DFT results

rock-salt SnTe / DFT-HSE06 / HSE06 Fermi surface complexity factor for electrons 2.8 / HSE06 electron effective mass along the lightest direction 0.14 mₑ / effective mass m* of electrons along the axis of largest mass from the HSE06 hybrid functional 0.14 mₑ / smallest HSE06-calculated vertical energy difference between the electron band and the next band near the CB edge 0.37 eV / assured electron complexity factor (HSE06) 2.8 / assured m*_DOS,e (HSE06) 0.27 mₑ
W3MoRe2C6 [P-6, no. 174] / r2SCAN, with independent particles / optical constant k of the film at 365 nm 2.58 / film n at 365 nm 3.97
LaDyTi2O5S2 [I4mm, no. 107], start: r²SCAN / G0W0 from r2SCAN (remark: 4f levels left out) / smallest vertical quasi-particle gap at the G₀W₀ level with an r²SCAN reference 2.43 eV / smallest vertical gap minus band gap by single-shot GW on r2SCAN orbitals 0.00 eV
BaAg6Mg2Ge4O12 [C2/m] / DFT-r2SCAN / polarization-dependent reflectance difference (633 nm) 46 points / imaginary part of the interband dielectric function averaged over 800–2500 nm 0.0 / average C_abs/V of a small sphere in water (λ = 700–1350 nm) 35.8 μm² per μm³ / average C_abs/V of a small sphere in water (λ = 400–700 nm) 3.7 μm² per μm³
La8Mg2P3S6 [P-3m1, no. 164] / r2SCAN+rVV10 / magnetic moment 0.00 μB/atom
SnONH [R3m, no. 160], (01-18)-oriented surface / r2SCAN+rVV10 (remark: may be polar) / surface formation energy 1.06 J m⁻²
LiTl2IrO6 [P21/c, no. 14] / DFT-r2SCAN / magnetic moment 0.20 μB/atom
CrVO4 [Cc, no. 9] / r2SCAN+U with independent particles and r2SCAN+U's gap / difference in optical absorption threshold between polarizations 0.09 eV / high-frequency dielectric constant ε_∞ in the independent-particle approximation 9.11 / optical absorption coefficient α at 589 nm 23.32 per μm / theoretical maximum solar cell efficiency for a film 50 nm thick 16.3 %
MgHgCd2S4 [I-42m, no. 121] / Boltzmann equation in r2SCAN+rVV10 / wave-like tunneling fraction of the lattice thermal conductivity at room temperature from r2SCAN with van der Waals corrections 5.00 % / lattice thermal conductivity anisotropy ratio κ_max/κ_min at room temperature (BTE, r2SCAN) 1.28 / lattice thermal conductivity along the least conductive direction at room temperature (BTE, r2SCAN) 1.64 W/m·K / mean fractional phonon linewidth ⟨Γ/ω⟩ at room temperature from vdW-corrected r²SCAN 1.9 % / κ_l,avg (300 K, phonon BTE, r2SCAN) 1.95 W/m·K
CuZn2GaSe4 [I-4] / DFT-r2SCAN / volumetric mass density 5.41 g/cc / ΔE vs. competing phases 6 meV per atom / atomisation energy per atom 3.18 eV/atom
Cu2CdSiTeSe3 [Cm, no. 8] / strained cells' levels (r2SCAN, without spin-orbit coupling) / electron deformation potential 5.5 eV
BeSiP2 [P-4m2] / DFT-r2SCAN (remark: without LO-TO splitting) / top zone-centre optical mode 610 1/cm